Calculated properties

[SCAN] ZnPtSr (P6_3/mmc), in the BaPtZn lattice (remark: doubtful): density of states within about 0.2 eV of the Fermi level = 0.405 states/eV per atom
[HSE06] SiSn (P3m1), +2.4% biaxial strain in the (10-10) plane, other dimensions held: density of states within about 0.2 eV of the Fermi level = 0.107 states/eV per atom
[LDA] Pt2Hf2Sr (I4/mmm): density of states within about 0.2 eV of the Fermi level = 0.549 states/eV per atom
[r2SCAN-L] Cu3O (P-31m), at 6 GPa: density of states within about 0.2 eV of the Fermi level = 0.221 states/eV per atom